Computed values

Cl in place of Ru at the RuAl(110) / TaN(0001) (WC-type, Ta-terminated) coincidence interface, one solute atom per 1.51 nm², matched at 6:10 surface cells, rotated by 24.7°, TaN strained by 1.6% and -0.5%; r²SCAN (remark: this method missed its lab check; an idealized interface, with no sites tried inside the TaN; the host has moments that may be an artifact; the conductor would break within itself first); Rice-Wang embrittlement energy per solute atom, signed negative for embrittlers and positive for cohesion enhancers, solute ending up on the TaN fracture surface: -5.39 eV; change in Griffith work of interfacial separation due to the solute, per unit area, solute on the TaN free surface after cleavage: -0.57 J/m²
Ru substituting for Ni at the Σ9 (221)[1-10] symmetric tilt grain boundary in CsCl-type NiAl, one solute atom per 0.74 nm²; RPBE (remark: not checked against measurements; the cut leaves faces that lie above the crystal's plain ones); Rice-Wang change in work of separation per solute atom, solute at its most stable site on either fracture surface (negative if embrittling): -0.08 eV